| formula | symmetry | system | functional | remark | formation enthalpy [eV] |
|---|---|---|---|---|---|
| orthorhombic K$_2$Ag$_2$TiSe$_4$ | C222 | V$_{Ti}$ (q = 0) defect, relative to the pure elements, supercell of 36 atoms | HSE06 hybrid DFT | doubtful: it includes the strain energy of another functional's geometry | 7.73 |
| tetragonal FePtPd$_2$ | P4/mmm | V$_{Pt}$ (q = 0) defect, relative to the pure elements, supercell of 32 atoms | BEEF-vdW | doubtful: it includes the strain energy of another functional's geometry | 1.05 |
| tetragonal La$_2$Ag$_4$ZnGa$_3$ | P-4m2 | V$_{Ga}$ (q = 0) defect (4-fold site), relative to the pure elements, supercell of 30 atoms | DFT (PBEsol) | - | 1.42 |
| orthorhombic Ta$_3$Mo$_5$ | Cmmm | Mo$_{Ta}$ (q = 0) defect (site 1 of 2), 32-atom host supercell, Mo-rich regime | r2SCAN+SOC | doubtful: it includes the strain energy of another functional's geometry | -0.13 |
| Zn13Al2 | R-3m | neutral H interstitial, 30-atom cell, Al-rich | r2SCAN+D4 | - | 1.37 |
| trigonal Ba$_3$ScHf$_2$O$_9$ | P-3m1 | V$_{O}$ (q = 0) defect (next to 1 Hf and 1 Sc), relative to the pure elements, supercell of 30 atoms | r2SCAN meta-GGA | - | 0.41 |
| orthorhombic Zr$_3$AlO | Cmcm | H$_{i}$ (q = 0) defect, relative to the pure elements, supercell of 30 atoms | HSE06 hybrid DFT | doubtful: it includes the strain energy of another functional's geometry | -0.60 |
| rhombohedral Pd$_3$In$_2$S$_2$ | R-3m | O$_{i}$ (q = 0) defect, relative to the pure elements, supercell of 28 atoms | DFT-LDA | doubtful: it includes the strain energy of another functional's geometry | -0.90 |
| trigonal MgHg$_2$Zn$_3$Te$_6$ | P3m1 | V$_{Zn}$ (q = 0) defect (site 3 of 3), relative to the pure elements, supercell of 48 atoms | PET-MAD-S 1.6+D3(BJ) (machine-learned potential) | - | 2.22 |
| CuAl7 | P4/mmm | neutral Cu-on-Al antisite (site 4 of 4), 32-atom cell, Al-rich | DFT (PBEsol) | doubtful | -0.15 |
| rhombohedral cadmium selenide (CdSe) | R3m | V$_{Se}$ (q = 0) defect (site 3 of 3), 42-atom host supercell, Cd-rich regime | SCAN+rVV10 | doubtful: it includes the strain energy of another functional's geometry | 1.88 |
| trigonal ordered Hf$_{0.25}$Ti$_{0.75}$Zn$_2$ | P3m1 | V$_{Ti}$ (q = 0) defect (next to 4 Ti and 12 Zn), relative to the pure elements, supercell of 36 atoms | r2SCAN meta-GGA | doubtful | 2.47 |
| orthorhombic Hf$_2$Zn$_3$In | Fmmm | V$_{Hf}$ (q = 0) defect (next to 2 Hf, 2 In and 10 Zn), relative to the pure elements, supercell of 36 atoms | r2SCAN meta-GGA | - | 2.26 |
| cubic TiNiZnIn | F-43m | Ti$_{Ni}$ (q = 0) defect, relative to the pure elements, supercell of 32 atoms | GAM | doubtful: it includes the strain energy of another functional's geometry | 1.39 |
| trigonal Mg$_3$Y$_3$PdGa$_2$ | P31m | V$_{Y}$ (q = 0) defect, relative to the pure elements, supercell of 27 atoms | LAK | doubtful: it includes the strain energy of another functional's geometry | 3.48 |
| orthorhombic V$_6$MnRu | Amm2 | neutral vanadium antisite on the Ru site, relative to the pure elements, supercell of 32 atoms | r2SCAN meta-GGA | - | 1.34 |